Calculated properties

Zn on the Sc sublattice at the Σ5 (210)[001] symmetric tilt GB of Cu3Au-type Al3Sc, solute coverage of one atom per 1.12 nm²
functional: r²SCAN
remark: not checked against measurements; the solute relaxes over 1 Å off that site
segregation energy from a substitutional site in bulk Al3Sc (negative if bound) (most stable site): -0.98 eV